HSE06 hybrid DFT run on In₂ZrBr₆ (Fm3̄m) finished: theoretical energy band gap = 3.32 eV
DD-RSH-CAM with spin-orbit coupling run on SnMoO4 (I41/a) finished: theoretical energy band gap = 2.81 eV